{"compound": "Ta3MoSi2C2", "space_group": "P3m1, No. 156", "system": "lattice fixed to that of Ta3MoGa2C2", "method": "r2SCAN", "e-ph resistivity at 300 K (I ∥ ab) [uOhm cm]": 41.94, "phonon contribution to the c-axis resistivity at 300 K [uOhm cm]": 101.2, "λ": 1.039, "mean free path of electrons at 300 K [nm]": 2.877}
{"compound": "AgSb2", "space_group": "P-3m1, No. 164", "system": "lattice fixed to that of CdSb2", "method": "PBEsol", "e-ph resistivity at 300 K (I ∥ ab) [uOhm cm]": 23.04, "phonon contribution to the c-axis resistivity at 300 K [uOhm cm]": 30.13, "λ": 0.932, "mean free path of electrons at 300 K [nm]": 4.900}
{"compound": "HfNi5Al4", "space_group": "P4/mmm, No. 123", "method": "r2SCAN", "e-ph resistivity at 300 K (I ∥ ab) [uOhm cm]": 10.80, "phonon contribution to the c-axis resistivity at 300 K [uOhm cm]": 16.15, "λ": 0.452, "mean free path of electrons at 300 K [nm]": 9.228}
{"compound": "Zr2Mo2C3", "space_group": "R-3m, No. 166", "method": "r2SCAN", "e-ph resistivity at 300 K (I ∥ ab) [uOhm cm]": 42.71, "phonon contribution to the c-axis resistivity at 300 K [uOhm cm]": 81.76, "λ": 0.713, "mean free path of electrons at 300 K [nm]": 3.711}
{"compound": "LaPdAuAg", "space_group": "R3m, No. 160", "method": "r2SCAN", "e-ph resistivity at 300 K (I ∥ ab) [uOhm cm]": 18.65, "phonon contribution to the c-axis resistivity at 300 K [uOhm cm]": 52.09, "λ": 0.347, "mean free path of electrons at 300 K [nm]": 7.938}
{"compound": "W2IrRh", "space_group": "P4/mmm, No. 123", "method": "r2SCAN", "e-ph resistivity at 300 K (I ∥ ab) [uOhm cm]": 7.560, "phonon contribution to the c-axis resistivity at 300 K [uOhm cm]": 9.653, "λ": 0.352, "mean free path of electrons at 300 K [nm]": 12.65}
{"compound": "HfNbMo3", "space_group": "R3m, No. 160", "method": "r2SCAN", "e-ph resistivity at 300 K (I ∥ ab) [uOhm cm]": 11.15, "phonon contribution to the c-axis resistivity at 300 K [uOhm cm]": 12.35, "λ": 0.343, "mean free path of electrons at 300 K [nm]": 9.183}
{"compound": "Sc2HfGa", "space_group": "P4/mmm", "method": "r2SCAN", "e-ph resistivity at 300 K (I ∥ ab) [uOhm cm]": 37.20, "phonon contribution to the c-axis resistivity at 300 K [uOhm cm]": 86.12, "λ": 0.536, "mean free path of electrons at 300 K [nm]": 3.076}
{"compound": "Nb4RuMo3", "space_group": "P4/mmm, No. 123", "method": "r2SCAN", "e-ph resistivity at 300 K (I ∥ ab) [uOhm cm]": 8.873, "phonon contribution to the c-axis resistivity at 300 K [uOhm cm]": 15.84, "λ": 0.343, "mean free path of electrons at 300 K [nm]": 11.22}
{"compound": "Sc4MoAl3", "space_group": "I4/mmm, No. 139", "method": "r2SCAN", "e-ph resistivity at 300 K (I ∥ ab) [uOhm cm]": 33.12, "phonon contribution to the c-axis resistivity at 300 K [uOhm cm]": 31.64, "λ": 0.204, "mean free path of electrons at 300 K [nm]": 8.456}
{"compound": "Y2NiN2", "space_group": "I4/mmm", "method": "r2SCAN", "remark": "doubtful", "e-ph resistivity at 300 K (I ∥ ab) [uOhm cm]": 53.56, "phonon contribution to the c-axis resistivity at 300 K [uOhm cm]": 16.45, "λ": 0.074, "mean free path of electrons at 300 K [nm]": 27.29}
{"compound": "HfZr3C2As2", "space_group": "P3m1, No. 156", "method": "r2SCAN", "e-ph resistivity at 300 K (I ∥ ab) [uOhm cm]": 30.48, "phonon contribution to the c-axis resistivity at 300 K [uOhm cm]": 119.9, "λ": 0.645, "mean free path of electrons at 300 K [nm]": 3.695}
{"compound": "CoPd2Si6", "space_group": "P-3m1, No. 164", "system": "lattice fixed to that of CoNi2Si6", "method": "PBEsol", "e-ph resistivity at 300 K (I ∥ ab) [uOhm cm]": 10.88, "phonon contribution to the c-axis resistivity at 300 K [uOhm cm]": 15.35, "λ": 0.255, "mean free path of electrons at 300 K [nm]": 18.42}
{"compound": "BaPtSnGe2", "space_group": "I4mm, No. 107", "method": "r2SCAN", "e-ph resistivity at 300 K (I ∥ ab) [uOhm cm]": 15.41, "phonon contribution to the c-axis resistivity at 300 K [uOhm cm]": 27.05, "λ": 0.396, "mean free path of electrons at 300 K [nm]": 9.904}
{"compound": "ScRhGaAl4", "space_group": "P4/mmm, No. 123", "method": "r2SCAN", "e-ph resistivity at 300 K (I ∥ ab) [uOhm cm]": 11.64, "phonon contribution to the c-axis resistivity at 300 K [uOhm cm]": 18.80, "λ": 0.276, "mean free path of electrons at 300 K [nm]": 12.43}
{"compound": "Ta", "space_group": "Im-3m, No. 229", "system": "-0.5% (111) biaxial strain", "experimental value": "unstrained Ta (Im-3m): resistivity 12.45 μΩ cm (293 K), electron–phonon coupling constant 0.73 (tunnelling); unstrained Ta (bcc, Im-3m): resistivity 12.5 μΩ cm (293 K)", "method": "PBEsol", "e-ph resistivity at 300 K (I ∥ ab) [uOhm cm]": 12.43, "phonon contribution to the c-axis resistivity at 300 K [uOhm cm]": 12.44, "λ": 0.948, "mean free path of electrons at 300 K [nm]": 3.673}